[r2SCAN+rVV10] Cu2HgSiTe4(103) covered by Na2PtO2(011): work of separation = 0.587 J/m², shortest distance across = 1.96 Å, interface dipole = -1.97 eV
[r2SCAN+rVV10] P-421c Pd4S(100) on P4/nmm SnO(001): shortest distance across = 2.63 Å, interface dipole = 0.803 eV
[r2SCAN+rVV10 with HSE06 band edges] V8N(100) deposited on cubic GeTe(100) (remark: this method failed a lab check: a barrier's change between two metals on one substrate): electron barrier = 0.442 eV, hole barrier = -0.161 eV
[r²SCAN] Ru2Si/InAs(001): interface energy = 1.23 J/m²
[r2SCAN+rVV10] 4H SiC(0001)A covered by Th(111): shortest distance across = 2.42 Å, interface dipole = -0.122 eV
[HSE06+SOC] Hg0.6875Cd0.3125S0.5Te0.5/MgSe1−xTex (x = 0.6875) heterostructure, pseudomorphic on Zn0.25Mg0.75Te(001): electron barrier from the first layer into the second = 1.98 eV, hole barrier from the first layer into the second = 0.562 eV, computed first layer's gap = 0.226 eV, computed second layer's gap = 2.76 eV
[r2SCAN+rVV10] TiAl(001) covered by ZrB12(100): work of separation = 5.74 J/m², shortest distance across = 2.06 Å, contact potential = -0.0415 eV
[r2SCAN+rVV10] Cu3NbS4(110) covered by InSb(110): work of separation = 0.628 J/m², shortest distance across = 2.45 Å, interface dipole = 0.0715 eV